Simulation summary

Hf2TiN in P63/mmc, (10-12) surface; r2SCAN meta-GGA; surface energy: 2.08 J/m²